Task: estimate the PBEsol result for P on N's site in wurtzite GaN in P63mc (neutral).
Answer: d_P–Ga (3 nearest Ga) 2.18 Å, stretching force constant between phosphorus and each of its 3 nearest gallium atoms 12.7 eV/Å², interatomic distance r(P–Ga) to the 4th closest Ga atom 2.20 Å and P–Ga stretching force constant for the 4th nearest Ga atom 11.5 eV/Å²